Simulation summary

(0001) face of ruthenium with atomic oxygen adsorbed in one of every four hcp hollows (2×2 periodicity), reaction [C6H6N]* + MoCl5 → Cl* + [C6H6N]MoCl4* at a full inhibitor layer of aniline (bound by aniline → C6H6N* + ½ H2; 4.0 per nm²), A = 1.76 nm² per cell / r2SCAN+rVV10 (remark: an unconfirmed saddle) / Bader net atomic charge of the reacting Ru at the saddle point: 0.45 e / Bader net atomic charge of the reacting N at the saddle point: -1.20 e / Bader net atomic charge of the reacting Mo at the saddle point: 1.80 e / Bader net atomic charge of the reacting Cl at the saddle point: -0.56 e